DFT results

m-ZrO2(010) with TiN(001) top and bottom electrodes, N atom (bonded to 5 Ti at 2.03 to 2.20 Å; 2.9 Å from the defect's centre; in the electrode's outer plane) at O on N's site (in the electrode's outer plane) in a stack / r2SCAN ΔSCF (remark: atoms' shifts narrowly missed their lab check; one small model of the interface; the stack has a lower, rebuilt form; the stack's own moments are left out) / ΔEB(N 1s) relative to the same atom in the defect-free system -0.07 eV